We ran HSEsol on Pt2Te3 [R-3m] and found that its density of states within about 0.2 eV of the Fermi level is 0.219 states/eV per atom.
We ran SCAN+rVV10 on MgBeCd4Se6 [P3m1] and found that its theoretical smallest direct gap is 1.235 eV.
We ran MS-B86bl on ordered Ta0.5Nb0.5N [P-3m1] ((11-20) biaxial strain, ε = +1.5%) and found that its density of states within about 0.2 eV of the Fermi level is 0.230 states/eV per atom, its energy relative to the unstrained cell is 9.004 meV/atom and its mean in-plane stress, positive in tension is 9.451 GPa.
When Pb3Zn3SeTe5 [P3m1] (fixed Cd3Zn3SeTe5 cell) is calculated with PBEsol, the density of states within about 0.4 eV of the Fermi level is 0.153 states/eV per atom.